r2SCAN+rVV10 gives I2Sc in P6_3mc a magnetic polarization J of 0.056 T and a spin polarization at EF of 27 %.